According to PBE0, the (010) face of ordered Ga0.6Al0.4As0.8Sb0.2 (Imm2, no. 44) (8.3 Å thin film) has a valence band maximum below the vacuum level of 5.58 eV. At the GGA-PBEsol level, Sn substituting for Sb (next to 2 Al and 2 In) in ordered In0.5Ga0.25Al0.25Sb (P-4m2, no. 115) (12.5% Sn substitution) shows a lattice parameter a of 4.441 Å, a cell parameter along the c axis of 12.85 Å, a doped-site bond distance d_avg, averaged over the 4 nearest neighbours of 2.727 Å and a relative change in mean atomic volume of 0.026 %. According to GGA-PBE, the (11-20) face of TaVC2 (R-3m, no. 166) (9.2 Å thin film) has an E_surf of 3.12 J m⁻². At the SevenNet-l3i5 (machine-learned potential) level, ScNbC2 (R-3m) shows a formation energy per atom of -0.63 eV per atom. According to GGA-PBE, As substituting for Sb (4-fold site) in Mo3Sb7 (Im-3m, no. 229) (7.14% As substitution) (remark: doubtful) has a D(E) averaged from about 0.4 eV below to about 0.4 eV above E_F of 0.723 states/eV per atom. According to rVV10, the (001) face of orthorhombic MnP (11.7 Å thin film) has a vacuum work function of 5.12 eV. At the LDA level, Cl substituting for Se in a sheet of ordered W0.5Mo0.5SSe (+2.25% in-plane biaxial strain, 25% Cl doping) (remark: doubtful) shows a vacuum work function of 4.32 eV. At the GGA-PBE level, a neutral B-on-As antisite defect in B6As (R-3m, no. 166) (28-atom host supercell, As-rich regime) shows an E_form of 3.92 eV. According to HSE06@PBE, the (11-20) face of Sn2GeSeTe2 (P3m1, no. 156) (4.3 Å thin film) has a calculated minimum direct band gap of 1.303 eV. At the rev-vdW-DF2 level, P substituting for S in Sn3S2Se4 (P-3m1) (12.5% P) (remark: doubtful: the moment doesn't fit the electron count, so bands are partly filled on this k-mesh) shows a total magnetization of the cell of 0.778 Bohr magnetons and a largest single-site spin moment (m_max) of 0.143 Bohr magnetons. According to HSE, a sheet of 3R-MoS2 (R3m) (1 layer) (remark: doubtful: the step to a band edge, which was taken from another method's bands, may not hold here) has an electron affinity (EA) of 3.96 eV. Measurements on MoS2 (P63/mmc) find an electron affinity of 4 eV. According to GGA-PBE, the (110) surface of chalcopyrite ZnGeP2 (I-42d) (9.7 Å film) has an electron affinity (EA) of 4.58 eV. In the lab, ZnGeP2 (I-42d) shows an electron affinity of 3.5 eV. According to GGA-PBEsol, Bi substituting for Ge (next to 3 Si and 1 Sn) in SnSi2CGe2 (P3m1) (1 in 8) has a substitution energy of 1.58 eV. According to WC, the (11-20) face of Cd2MgSeTe2 (P3m1, no. 156) (6.8 Å thin film) (remark: doubtful: it includes the strain energy of another functional's geometry) has an E_surf of 0.36 J m⁻². According to r²SCAN+D3(BJ), Au (Fm-3m) has a D(E) averaged from about 0.2 eV below to about 0.2 eV above E_F of 0.263 states/eV per atom and a mean magnitude of the group velocity on the Fermi surface of 14.47 10⁵ m/s. At the MACE-MPA-0 (machine-learned potential) level, AlSc2Ga3P5N (P31m, no. 157) shows a bulk modulus B_0 of 67 GPa. According to GGA-PBE, ordered Si0.125Ge0.875 (R3, no. 146) has a formation energy per atom of 0.16 eV per atom. According to r²SCAN, the (010) face of Ga2ZrScGe2 (Amm2, no. 38) (5.8 Å thin film) has a mean nearest-neighbour (NN) spacing of 2.781 Å, a geometric slab thickness excluding atomic radii of 4.574 Å and a min. internuclear distance of 2.649 Å. At the rVV10 level, a neutral vacancy on the Cr sublattice in CrSBr (Pmmn, no. 59) (relative to the pure elements, supercell of 36 atoms) shows an E_form of 3.03 eV. At the r²SCAN level, the (10-10) face of ordered Sn0.5Ge0.5 (P63mc, no. 186) (H-terminated 7.4 Å slab) shows a calculated minimum direct band gap of 1.123 eV. According to LDA, neutral O at an interstitial site in MoN (P63/mmc, no. 194) (32-atom host supercell, N-rich regime) (remark: doubtful: it includes the strain energy of another functional's geometry) has an E_form of 1.17 eV. According to GGA-PBE, the (10-10) surface of 6H-ZnS (P63mc) (11.1 Å film) has an electron affinity (EA) of 4.20 eV. Experimentally, ZnS (phase not stated) has an electron affinity of 3.9 eV (300 K). At the GGA-PBEsol level, a neutral Sn-on-Si antisite defect in SnPbPt10Si2 (Pmmm, no. 47) (supercell of 28 atoms) shows a D(E) averaged from about 0.4 eV below to about 0.4 eV above E_F of 0.212 states/eV per atom. At the WC level, the (11-20) surface of NiRu (R-3m) (5.2 Å film) shows an E_surf of 3.15 J m⁻².